When ZnMg₂O₃ (space group Cmcm, No. 63) is calculated with r²SCAN, the cell volume per atom is 9.4 Å3/atom.